Crystal	Theory	Remark	Effective work function [eV]
a-HfO2–crystalline W3HfC4 interface, with 4.5 interfacial O atoms per nm²	r²SCAN	a learned potential made the glass; this method failed its lab check	4.062
a-HfO2–Nb3Ga interface	r²SCAN	a learned potential made the glass; this method failed a lab check: effective work function on HfO₂	3.792